Computed values

AlGaSe4Y6 in C2/m
functional: LAK
remark: doubtful: it includes the strain energy of another functional's geometry
formation energy: -1.5 eV atom⁻¹